Formula & Case & Theory & Remark & Average length of the stretching bonds [Å] & Cartesian IFC between the bonded atoms in the bond direction [eV/Å²] \\
\hline
Q³ α-cristobalite SiO2(101) surface (4.9 SiOH nm⁻²) & band of the Si-O stretch of OH bonded to Si (one mode per cell) at the reacting site after the step O-H* + InMe3 → O-InMe2* + CH4, 1.6 nm² cell & r2SCAN+rVV10 & the product may have lower forms & 1.628 & 26.3 \\